tetragonal NaTaN$_2$ (I-42d, no. 122) by r²SCAN => volume 15.6 Å3/atom
KSi2 (P-3m1) by r2SCAN+rVV10 => net spin moment 0.00 Bohr magnetons per atom
stibiotantalite (TaSbO$_4$), (001) facet by r²SCAN => surface energy γ 0.59 J m⁻²
SrGe6N8 (Imm2) by r²SCAN => crystal density 5.17 g/cm³, formation energy with respect to competing phases -15 meV/atom, energy of cohesion 4.55 eV atom⁻¹